Computed values

Ca1 O2 Zn1 (space group No. 33), N_O, site 4a at 0.1 0.14 0.45, in the growth that favours it most | r2SCAN with HSE06 band edges | formation energy (E_F = E_g/2) 2.61 eV
ilmenite-type LiNbO₃, Mn_Li | r2SCAN with HSE06 band edges (remark: further charges may be stable) | number of unpaired spins in charge state -2 4 | number of unpaired spins in charge state -3 5 | number of unpaired spins in charge state -4 4